Calculated properties

Ba3Mo2O9 [R-3c, No. 167] was studied in HSE06, on the structure from r2SCAN, of the electrons alone, at long wavelengths, where its n_HSE06 equals 1.987 and its optical birefringence from the HSE06 hybrid functional equals 0.025.
LiMnTiO4 [P4_322, No. 95] was studied in r2SCAN+U, where its rigidity modulus equals 67 GPa and its Young's modulus E equals 171 GPa.
Within r2SCAN, ZnSO3 [Pnma, No. 62] is found to have a κL along a at room temperature (BTE, r2SCAN) of 1.74 W m⁻¹ K⁻¹, a component of the lattice thermal conductivity tensor along b at room temperature (DFT-r2SCAN, BTE) of 1.95 W m⁻¹ K⁻¹, a c-axis lattice thermal conductivity at room temperature from the Boltzmann transport equation with r2SCAN of 1.64 W m⁻¹ K⁻¹, a κ-weighted median phonon MFP (r2SCAN, BTE, 300 K) of 6.9 nm, a mean κ_lat at room temperature with no phonon–isotope scattering (r2SCAN phonon BTE) of 1.79 W m⁻¹ K⁻¹ and a fractional four-phonon contribution to the inverse lifetime of heat-carrying phonons at room temperature from Boltzmann transport theory at the r2SCAN level of 13.9 %.
ordered ZnTe0.5Se0.5 [R3m, No. 160] (temperature: 300) was studied in Boltzmann equation in PBEsol, where its average phonon thermal conductivity at room temperature from Boltzmann transport with the PBEsol functional equals 11.01 W m⁻¹ K⁻¹, its phonon thermal conductivity κph in the direction where it is lowest, from the Boltzmann equation with the PBEsol functional at room temperature equals 10.47 W m⁻¹ K⁻¹, its ratio of highest to lowest directional lattice thermal conductivity at room temperature from the Boltzmann transport equation with PBEsol equals 1.08, its phonon ⟨Γ/ω⟩ at room temperature (PBEsol, BTE) equals 1.16 % and its interband tunnelling share of κ_lat at room temperature (Boltzmann equation, PBEsol functional) equals 0.71 %.
Mn3Ga2O8 [C2/m, No. 12] was studied in Meep, on r2SCAN+U with the gap of HSE06, where its extinction ratio of the wire-grid polariser at a wavelength of 365 nm equals 4.6 dB and its optical transmission through the wire-grid polarizer (WGP) at 365 nm equals 86 %.
Within r2SCAN, the (103) Ni5B3 surface [I4/mcm, No. 140] (no spin) is found to have a specific surface energy of 2.29 J/m2.
Within r2SCAN, the (01-15) Li2ZrWO6 surface [R3, No. 146] is found to have a specific surface energy of 1.33 J/m2.
Within PBEsol+U+V (U and V by linear response), CaLaFeTaO6 [Pc] (element: Fe) is found to have a largest atomic magnetic moment from PBEsol+U+V of 3.43 μB.
MgZn2Te3 [Cc, No. 9] was studied in r2SCAN, where its rigidity modulus equals 20 GPa and its Young's modulus E equals 52 GPa.
orthorhombic barium disilicide was studied in r2SCAN, where its formation enthalpy equals -0.46 eV/atom. Measurements on it find a formation enthalpy of -36.6 kcal/mol (298 K).
Within r2SCAN+U, mullite-type PrMn2O5 is found to have a rigidity modulus of 81 GPa and a Young's modulus E of 209 GPa.
Li4Ti5O12 [C2/c, No. 15] was studied in r2SCAN+U, where its bulk modulus B equals 117 GPa.
Within Boltzmann equation in r2SCAN, Mg2GaCr3S8 [R-3m, No. 166] is found to have an off-diagonal share of the lattice thermal conductivity at room temperature from r2SCAN Boltzmann transport of 2.58 % and an average phonon broadening relative to mode frequency at room temperature from the BTE with the r2SCAN functional of 0.86 %.
Within HSE06, AgGaGe2Se6 [Cc, No. 9] is found to have a computed minimum direct band gap of 2.25 eV. Experiment gives AgGaGe2Se6 (Fdd2) an optical gap of 2.15 eV (single crystal, 300 K).
Y4Se7 [P-42m] was studied in HSE06, where its computed VBM–CBM gap equals 0.00 eV.
Ag2Au7 [P-31m, No. 162] was studied in r2SCAN, where its bulk modulus B equals 143 GPa.
Within r2SCAN, gold [Fm-3m, No. 225] is found to have an attenuation length at a wavelength of 30.4 nm from time-dependent DFT of 8.7 nm, an attenuation length at a wavelength of 58.4 nm from time-dependent DFT of 4.5 nm, a TD-DFT reflectivity R at λ = 30.4 nm of 2.35 % and a TD-DFT reflectivity R at λ = 58.4 nm of 21.0 %.
Within r2SCAN, the (211) Zr10NiSnSb4 surface [I422, No. 97] (no spin) is found to have a specific surface energy of 1.64 J/m2.
Ti8C3N4 [C2/m] was studied in r2SCAN, where its line resistivity at 8 nm linewidth and 300 K (square cross-section, r2SCAN with any spin-orbit coupling correction) equals 33.1 μΩ-cm, its Drude relaxation time at room temperature (r2SCAN, with any spin-orbit correction) equals 16.1 fs, its phonon contribution to the electrical resistivity at 77 K (Ziman formula) equals 1.13 μΩ-cm, its ħω_p (r2SCAN, incl. any SOC correction) equals 3.71 eV, its phonon-limited TCR at room temperature (r2SCAN, including any SOC correction) equals 0.492 % per K and its resistivity along the most resistive direction divided by that along the least resistive (r²SCAN, any spin-orbit correction included) equals 1.22.
Within r2SCAN, ScIr3B2 [P6/mmm, No. 191] is found to have a spectral width of the hyperbolic region of 0.00 eV, a CIELAB chroma of 1, a lightness in CIE L*a*b* colour space of 73, an a* of 0.00, a CIELAB yellow-blue coordinate b* of -1 and a minimum principal-axis plasma energy ħω_p,min of 3.71 eV.
CuAu-I In0.5Al0.5As was studied in HSE06, where its computed minimum direct band gap equals 1.46 eV.
Dy2GeI2 [R-3m, No. 166] was studied in HSE06 (remark: without spin-orbit coupling), where its hole density-of-states effective mass (HSE06) equals 1.44 mₑ, its HSE06 hole complexity factor equals 2.8, its hole mass mh along the lowest-mass direction with the HSE06 hybrid functional equals 0.51 mₑ, its mh* in the heaviest direction (HSE06) equals 3.88 mₑ, its minimum same-k energy spacing between the topmost valence band and the next near the valence band maximum in HSE06 equals 0.00 eV and its assured valence-band Fermi surface complexity factor Nv*K* from HSE06 equals 2.8.
Within r2SCAN+U, CuZnW2O8 [P-1, No. 2] is found to have a bulk modulus B of 141 GPa.
Within r2SCAN, HfNb2C2 [R-3m, No. 166] is found to have a crystal density of 9.58 g/cc, an energy relative to competing phases of 8 meV atom⁻¹, an E_coh of 7.67 eV/atom and an electronic density of states at the Fermi level N(EF) of 0.22 per eV per atom.